r2SCAN+rVV10 predicts that C$_8$H$_{14}$B$_2$F$_8$N$_2$ (space group P2$_1$/c) has a hole effective mass along [010] of 17 m_e.
DFT-r2SCAN gives Rh$_2$La$_3$Ca$_2$ (space group C2/m) a worst-axis ρ$_{0λ}$ of 53.6 ×10⁻¹⁶ Ω m².
r2SCAN+rVV10 predicts that K$_2$[B(OH)$_3$](C$_2$O$_4$) (space group Pnma) has an effective mass of holes in the a direction of 12 m_e and a m$_h$* (∥ c) of 18 m_e.
r2SCAN+rVV10 gives BiAsS$_3$ (space group Pnma) a Bader partial charge averaged over Bi sites of 1.34 e, a Bader partial charge averaged over As sites of 0.91 e and a Bader partial charge averaged over S sites of -0.75 e.
DFT-r2SCAN predicts that Al$_2$Ni$_4$Sr$_3$ (space group C2/m) has a mean atomic volume of 21.4 Å³ per atom.
DFT-r2SCAN predicts that potassium hexafluorobismuthate (space group P4$_2$/mcm, #132) has a convex hull distance ΔE$_{hull}$ of 5 meV per atom, a cohesive energy of the solid of 3.43 eV atom⁻¹, a mass density of 4.28 g/cm^3 and a ΔE$_f$ with SOC of -2.316 eV atom⁻¹.
DFT-r2SCAN gives Ba2AgZn3In4 (space group P-4m2) a distance between the nearest zinc and indium atoms of 2.74 Å, a distance between the nearest silver and indium atoms of 2.78 Å and a distance between the nearest barium and zinc atoms of 3.64 Å.
DFT-r2SCAN gives Hf$_6$C (space group P-31m) a mean Bader atomic volume of hafnium of 21.2 Å^3 and a mean Bader atomic volume of carbon of 13.9 Å^3.
DFT-r2SCAN predicts that Zn$_2$TiMg (space group Fm-3m) has a mean Bader atomic volume of magnesium of 5.6 Å^3, a mean Bader atomic volume of titanium of 12.8 Å^3 and a mean Bader atomic volume of zinc of 22.5 Å^3.
DFT-r2SCAN gives AlPtMgBa (space group R3m) an electric field gradient (EFG) V$_{zz}$ at barium nuclei of -8.65 ×10²¹ V/m², a (V$_{xx}$ − V$_{yy}$)/V$_{zz}$ at the Ba site of 0.00, a magnitude of e²qQ/h at the Ba site of 49.4 MHz, a highest Ba NQR frequency of 24.7 MHz, an electric field gradient (EFG) V$_{zz}$ at magnesium nuclei of 2.95 ×10²¹ V/m² and a (V$_{xx}$ − V$_{yy}$)/V$_{zz}$ at the Mg site of 0.00.
r2SCAN+rVV10 gives MgBr$_2$·9H$_2$O (space group C2/c) an E$_{form}$ of -1.18 eV atom⁻¹.
DFT-r2SCAN predicts that Nb4In2CN (space group P-3m1) has an electronic density of states at the Fermi level N(E$_F$) of 0.51 per eV per atom.
DFT-r2SCAN predicts that Pt$_2$PdY (space group P4/mmm) has a number of electrons in occupied 4d states per Y atom of 2.1, an Y 4d-band center vs. E$_F$ (occupied states) of -3.13 eV, a number of electrons in occupied 4d states per Pd atom of 9.3, a Pd 4d-band center vs. E$_F$ (occupied states) of -2.68 eV, a number of electrons in occupied 5d states per Pt atom of 9.0 and a Pt 5d-band center vs. E$_F$ (occupied states) of -2.84 eV.
DFT-r2SCAN gives Sn$_3$Ni$_2$Ca$_3$ (space group C2/m) an electric field gradient (EFG) V$_{zz}$ at nickel nuclei of 4.12 ×10²¹ V/m², a (V$_{xx}$ − V$_{yy}$)/V$_{zz}$ at the Ni site of 0.78, a magnitude of e²qQ/h at the Ni site of 16.1 MHz and a highest Ni NQR frequency of 8.83 MHz.
r2SCAN + SOC gives CoTi$_2$B$_2$ (space group Cmmm) a spin magnetization of 0.25 T.
DFT-r2SCAN predicts that Sn$_2$In$_4$Ba (space group Cmmm) has a CIE L* of 87, a CIELAB red-green coordinate a* of -2, a CIE 1976 b* coordinate of 4 and a chroma C* of 4.